Task: estimate the r2SCAN+rVV10 result for the (010) surface of BaNbO3 in Cmcm.
Answer: electron work function 2.25 eV

Q: What does r2SCAN give for a (001)-oriented surface of Nb10 O23 in C2/m?
A: The electron work function is 2.82 eV.